Calculated properties

1. Cd3HfRh8 (space group P3m1), in the Mg3HfRh8 lattice: DFT (r2SCAN) computed VBM–CBM gap 0.00 eV
2. Al8AsP3Sb4 (space group C2): hybrid DFT (HSE06) computed VBM–CBM gap 1.80 eV
3. CsH4PtRb (space group I-4m2), [100] axis strained by +2%, remaining dimensions unchanged: hybrid DFT (HSE06) computed VBM–CBM gap 3.53 eV
4. titanium monosulphide (TiS) (space group P-6m2), (11-20)-plane biaxial strain: +1.6%: r²SCAN+rVV10 computed VBM–CBM gap 0.00 eV